formula & case & theory & remark & Cl–Ga stretching force constant for the 2 nearest Ga atoms among the neighbors of Cl and of its initial site [eV/Å²] & Cl–Ga stretching force constant for the 3rd to 4th nearest Ga among the neighbors of Cl and of its initial site [eV/Å²] \\
\hline
zinc-blende gallium monoarsenide & Cl_As, charge q = 0, with off-site relaxation of Cl & HSE06 & rough, as an atom is too loosely held to be harmonic & 1.7 & 0.7 \\